Computed values

VHf3N4 [Pm-3m, #221], in the Hf3TiN4 lattice; DFT-PBEsol; mean nearest-neighbour (NN) spacing 2.218 Å; mean bond length between the V site and its 6 nearest neighbours 2.218 Å
NiAu2Fe [P4/mmm, #123], in the FePt2Ni lattice; DFT-PBEsol; average DOS within approximately ±0.2 eV of the Fermi level 1.375 states/eV per atom; average vF 1.952 10⁵ m/s; spin polarization P close to the Fermi level -78.14 %; largest atomic spin magnetic moment 2.882 μB
Co2OTe [P3m1]; PET-OMat-S (machine-learned potential) (remark: doubtful: it relaxed to a cell whose proportions differ from the given one's by over 8%); lowest ω_opt(Γ) (< 0 if imaginary) 60.24 cm⁻¹
NaLiNb2O6 [R3]; DFT-PBE; harmonic mean of the directional hole effective masses 2.917 m₀